DFT results

compound, symmetry, method, remark, alloy formation enthalpy from the C2/m parent compounds AgAsO3 and AgBiO3 [meV atom⁻¹]
Ag2BiAsO6, C2, HISS, doubtful: the cell and its end members may not have kept one structure, 17.54